{"compound": "amorphous In-Ga-Zn oxide (In:Ga:Zn = 1:4:1)", "system": "Ga atom (bonded to 5 O at 1.88 to 2.12 Å), defect-free, quenched sample 4", "method": "HSE06 on r2SCAN geometries", "remark": "such values missed their lab check; a learned potential made the glass; the sign means little, as η is near 1", "quadrupole interaction constant C_Q of the ⁷¹Ga nucleus [MHz]": -10.3}